At the r²SCAN level, K3OI in Pm-3m shows a bulk elastic modulus of 22 GPa.